(0001) surface of β-Si3N4 with 6.0 NH2 nm⁻² and 6.0 NH nm⁻², etch step (*N)2TiF2 + HF(g) + H2O(g) → (*N)TiF3 + *NH + H2O(g) (HF breaking the Ti-N back bond, with H2O as the proton's relay; once the site has reacted with 1 HF; Ti in place of the reacting Si atom; the site also has a dative bond to *NH2), 1.50 nm² supercell
functional: RPBE//r²SCAN+rVV10
remark: not checked against measurements; a proton is already shared or passed in the adsorbed state
total binding energy of the two co-adsorbed molecules before reaction (negative if bound): -0.61 eV